{"formula": "TiSe (titanium monoselenide)", "sg": "Pnma", "measured": "TiSe (phase not stated): formation enthalpy = -222 kJ/mol (298.15 K, provisional value, uncertainty 42 kJ/mol, phase homogeneity range uncertain, calorimetry)", "xc": "DFT (r2SCAN)", "ΔEf [eV/atom]": -1.3}
{"formula": "CdMg₄Pt₂", "sg": "R3̄m", "xc": "DFT (r2SCAN)", "ΔEf [eV/atom]": -0.6}
{"formula": "SnNb2O6", "sg": "C2/c", "xc": "DFT (r2SCAN)", "ΔEf [eV/atom]": -2.6}
{"formula": "Hf2(CN2)N2", "sg": "P-3m1", "xc": "hybrid DFT (HSE06)", "ΔEf [eV/atom]": -1.2}
{"formula": "Al₂CuSe₄", "sg": "I4̄", "xc": "r2SCAN+rVV10", "ΔEf [eV/atom]": -0.7}
{"formula": "layered perovskite K₂O₇SrTa₂", "xc": "hybrid DFT (HSE06)", "ΔEf [eV/atom]": -2.8}
{"formula": "skutterudite iridium triphosphide", "sg": "Im3̄", "xc": "DFT (r2SCAN)", "ΔEf [eV/atom]": -0.7}
{"formula": "Ge₂I₃La₄", "sg": "P3̄m1", "xc": "r2SCAN+rVV10", "ΔEf [eV/atom]": -1.4}
{"formula": "Au₂In₄Pr", "sg": "Pnma", "xc": "DFT (r2SCAN)", "ΔEf [eV/atom]": -0.5}
{"formula": "Hf2TiN3", "sg": "P-3m1", "xc": "DFT (r2SCAN)", "ΔEf [eV/atom]": -1.9}
{"formula": "Ca₂LaO₆Ta", "sg": "Pc", "xc": "hybrid DFT (HSE06)", "ΔEf [eV/atom]": -3.3}
{"formula": "La8Ir4Pd", "sg": "C2/m", "xc": "DFT (r2SCAN)", "ΔEf [eV/atom]": -0.7}